Computed values

According to r²SCAN, averaged at 300 K, over all directions, orthorhombic CuBe2AlS4 (Pmn2_1) has an average hole effective mass of 1.62 m_0.
According to r²SCAN, without spin-orbit coupling, averaged at 300 K, over all directions, Cs3RbTlAl3S8 (C2) has an average hole effective mass of 4.85 m_0.
According to r²SCAN, averaged at 300 K, over all directions, orthorhombic ZnBeO2 (Pmc2_1) has an average hole effective mass of 1.65 m_0.
At the r²SCAN, averaged at 300 K, over all directions level, monoclinic Cs12Ag6Bi5AuCl36 (C2/m) shows an average hole effective mass of 0.71 m_0.
At the r²SCAN, without spin-orbit coupling, averaged at 300 K, over all directions level, orthorhombic AlSi2C2N (Cmc2_1) shows an average hole effective mass of 0.93 m_0.
At the r²SCAN, averaged at 300 K, over all directions level, tetragonal Li2BeGeS4 (I-4) shows an average hole effective mass of 0.87 m_0.
At the r²SCAN+rVV10, averaged at 300 K level, tetragonal Ga2AlGe3As3O18 (P4_2nm) shows an average hole effective mass of 1.52 m_0.
According to r²SCAN+rVV10, averaged at 300 K, monoclinic Li2TiSnO2(AsO4)2 (P2_1/m) has an average hole effective mass of 5.08 m_0.